At the r2SCAN+rVV10 level, the SrZn2P2 (0001) [P-3m1]/MoO3 (100) [Pnma] interface shows a separation work of 0.629 J m⁻², a d_min (film–substrate) of 2.13 Å and an interface dipole potential step ΔV of -1.77 eV.
At the r2SCAN+rVV10 with HSE06 band edges level, Fm-3m Cu(100) on C2/c BiVO4(010) (remark: this method failed a lab check: a barrier's change between two metals on one substrate) shows an n-SBH of 0.310 eV and a p-SBH of 2.83 eV.
At the r2SCAN+rVV10 with HSE06 band edges level, P63/mmc PtSn(10-11) on Pnnm RuP2(101) (remark: this method failed a lab check: a barrier's change between two metals on one substrate) shows an n-SBH of 0.577 eV and a p-SBH of 0.469 eV.
According to r2SCAN+rVV10 with HSE06 band edges, CdS (110) [F-43m] covered by GaSb (110) [F-43m] has a valence band offset (GaSb relative to CdS) of 2.03 eV and a conduction band offset (GaSb relative to CdS) of 0.536 eV.
According to r2SCAN+rVV10 with HSE06 band edges, MoTe2 (0001) [P63/mmc] covered by CuGaO2 (01-12) [R-3m] has a valence band offset (CuGaO2 relative to MoTe2) of -0.238 eV and a conduction band offset (CuGaO2 relative to MoTe2) of 0.993 eV.
According to r2SCAN+rVV10, R-3 ZnGeO3(0001) on I4/mmm Sr4P2O(101) has a separation work of 1.98 J m⁻², a d_min (film–substrate) of 2.29 Å and an interface dipole potential step ΔV of 1.41 eV.
According to r2SCAN+rVV10, Zr3Ti2CuBi3 in P63/mcm (remark: the magnetic order is undecided) has a net magnetic moment μ of 0.00 μB/atom.
According to HSE06 with spin-orbit coupling where it matters, over all directions, AlIn2N3 in Cmc21 has an electron band mass of 0.19 m_0.
According to r2SCAN+rVV10, the Ru (0001) [P63/mmc]/InSbS3 (001) [Pnma] interface has a d_min (film–substrate) of 2.23 Å and an interface dipole potential step ΔV of 0.523 eV.
At the r2SCAN+rVV10 level, Pnma Ni2Ge(001) on Pm-3n W(100) shows a separation work of 5.06 J m⁻², a d_min (film–substrate) of 2.36 Å and a Φ(Ni2Ge) − Φ(W) of -0.354 eV.
According to r2SCAN meta-GGA, the (110) surface of Cd4OS3 in P-43m has a surface energy of 0.46 J m⁻².
According to r2SCAN with HSE06 band edges, Au on Ga2AsSb(001) (remark: this method failed a lab check: a barrier's change between two contacts on one III–V crystal; this method failed a lab check: a barrier's change between two nitrides or other such compounds on Si or Ge) has an n-SBH of 0.272 eV and a p-SBH of 0.140 eV.
According to r2SCAN+rVV10 with HSE06 band edges, TiO2 (100) [P42/mnm] covered by Na2HgO2 (001) [I4/mmm] has a valence band offset (Na2HgO2 relative to TiO2) of 2.18 eV and a conduction band offset (Na2HgO2 relative to TiO2) of 1.60 eV.
At the r2SCAN+rVV10 with HSE06 band edges level, Al2O3 (01-12) [R-3c] covered by AlN (10-10) [P63mc] shows a valence band offset (AlN relative to Al2O3) of 1.44 eV and a conduction band offset (AlN relative to Al2O3) of -1.11 eV.
At the r2SCAN meta-GGA level, an amorphous SiO2/HfO2 stack with an oxide layer whose cations are 75% magnesium and 25% strontium (remark: a learned potential made the glass) shows an added thickness of 1.72 Å and a formation energy per cation from the crystalline oxide of -0.273 eV.
According to r2SCAN+rVV10 with HSE06 band edges, BaF2 (111) [Fm-3m] covered by Al4C3 (0001) [R-3m] has a valence band offset (Al4C3 relative to BaF2) of 5.87 eV and a conduction band offset (Al4C3 relative to BaF2) of -0.826 eV.
According to r2SCAN+rVV10, the MgBr2 (0001) [P-3m1]/FeSe2 (001) [Pnnm] interface has a separation work of 0.217 J m⁻², a d_min (film–substrate) of 3.49 Å and an interface dipole potential step ΔV of -0.182 eV.
According to r2SCAN+rVV10, the HfC (100) [Fm-3m]/ZrB2 (0001) [P6/mmm] interface, lattice match 3 has a separation work of 3.25 J m⁻², a d_min (film–substrate) of 2.42 Å and a Φ(HfC) − Φ(ZrB2) of -0.506 eV.
According to r2SCAN+rVV10, the MoP (0001) [P-6m2]/RuS2 (100) [Pa-3] interface (remark: this method failed a lab check: work of separation) has a separation work of 3.30 J m⁻².
At the r2SCAN+rVV10 with HSE06 band edges level, HgCdTe2 (100) [P-4m2] [zincblende (110)] covered by BaTiO3 (11-20) [R3m] shows a valence band offset (BaTiO3 relative to HgCdTe2) of -2.78 eV and a conduction band offset (BaTiO3 relative to HgCdTe2) of 0.454 eV.
At the r2SCAN with hybrid band edges level, 4H-SiC covered by a-Ta0.7La0.3O2.2 (remark: a learned potential made the glass; this method failed a lab check: barrier for electrons) shows a CBO (barrier for electrons) of 0.494 eV.
At the r2SCAN+rVV10 with HSE06 band edges level, Ba2OTe (001) [P4/nmm] covered by ZnGa2S4 (100) [I-4] shows a valence band offset (ZnGa2S4 relative to Ba2OTe) of -2.98 eV and a conduction band offset (ZnGa2S4 relative to Ba2OTe) of -1.82 eV.
According to r2SCAN+rVV10 with HSE06 band edges, GaSb (110) [F-43m] covered by CuTe (001) [Pmmn] (remark: this method failed a lab check: a barrier's change between two metals on one substrate) has an n-SBH of 0.802 eV and a p-SBH of -0.188 eV.
At the r2SCAN+rVV10 with HSE06 band edges level, F-43m GaAs(110) on P63/mmc SrCuAs(10-10) shows a valence band offset (GaAs relative to SrCuAs) of -0.922 eV and a conduction band offset (GaAs relative to SrCuAs) of -0.140 eV.
At the r2SCAN+rVV10 level, the BaHBr (001) [P4/nmm]/Te2SO7 (010) [Pmn21] interface shows a separation work of 0.239 J m⁻², a d_min (film–substrate) of 2.81 Å and an interface dipole potential step ΔV of 0.615 eV.
At the r2SCAN+rVV10 level, the MoN (11-20) [P63mc]/Mg (0001) [P63/mmc] interface shows a separation work of 2.31 J m⁻², a d_min (film–substrate) of 2.11 Å and a Φ(MoN) − Φ(Mg) of 0.195 eV.
According to HSE06+SOC, the interface of In0.625Ga0.375As with Al0.3125Ga0.6875As grown on In0.375Al0.625As(001) has a conduction band offset (Al0.3125Ga0.6875As relative to In0.625Ga0.375As) of 0.593 eV, a valence band offset (In0.625Ga0.375As relative to Al0.3125Ga0.6875As) of 0.127 eV, a theoretical bandgap of In0.625Ga0.375As of 0.557 eV and a theoretical bandgap of Al0.3125Ga0.6875As of 1.28 eV.
According to r2SCAN+rVV10, Cu3Au(111) on ThO2(111) (fluorite structure) (remark: this method failed a lab check: a work of adhesion's change between two substrates) has an ideal work of separation (W_sep) of 0.850 J m⁻², an adhesion work (no more than twice the surface energy of the metal) of 0.852 J m⁻² and an equilibrium contact angle of 118 °.
According to r2SCAN+rVV10, P4/mmm NbRu(101) on F-43m YNiSb(110) (remark: this method failed a lab check: work of separation) has a separation work of 3.24 J m⁻².
At the r2SCAN meta-GGA level, an Al3Pt/a-ZrO2 stack (remark: a learned potential made the glass; this method failed a lab check: effective work function on HfO₂) shows an effective work function (EWF) of 3.65 eV.
At the r2SCAN+rVV10 level, the Al (111) [Fm-3m]/Ga2S3 (010) [Cc] interface (remark: this method failed a lab check: work of separation) shows a separation work of 0.687 J m⁻².
According to r2SCAN+rVV10, the NbAs2 (20-1) [C2/m]/LuTaO4 (11-1) [P2/c] interface has a d_min (film–substrate) of 1.96 Å and an interface dipole potential step ΔV of 0.455 eV.